DFT results

| compound | system | method | remark | result |
|---|---|---|---|---|
| aqueous equilibrium [CoF5(H2O)]²⁻ ⇌ [CoF5(OH)]³⁻ + H⁺ | - | r2SCAN-D4/SMD//B3LYP-D4 with no outer waters and a literature proton hydration energy | the same calculation in ωB97M-V/SMD missed its lab check; the method's mean absolute error on like measurements is 4.0 log units; a species may have a lower form | negative base-10 logarithm of the acid dissociation constant at 25 °C 14.9 |
| clean (100)-oriented TiN surface | reaction MoO2Cl2 → MoO2Cl* + Cl* at a full inhibitor layer of benzotriazole (bound by benzotriazole → C6H4N3* + ½ H2; 5.0 per nm²), lateral cell area: 1.78 nm² | rev-vdW-DF2//r2SCAN+rVV10 | not checked against measurements; its electronic state is in doubt | energy of the transition state with respect to the separated reactants 2.59 eV; E$_{TS}$ − E$_{IS}$, with the adsorbed state as initial state (IS) 3.00 eV; inhibitor-induced shift in transition-state energy (inhibited minus uninhibited surface, each at its best site) 5.84 eV |